First-principles data

wolframite-type NiMoO4 (001) surface, 7.3 Å film | hybrid DFT (HSE06) (remark: not the ground state) | electron affinity: 4.98 eV
Ti2Fe in I4/mmm | MACE-MPA-0 (machine-learned potential) | shear modulus (Hill average): 52.65 GPa | Young's modulus (Hill average): 141.1 GPa | elastic constant C11: 238.5 GPa | elastic constant C12: 84.30 GPa | elastic constant C13: 101.9 GPa | elastic constant C33: 271.4 GPa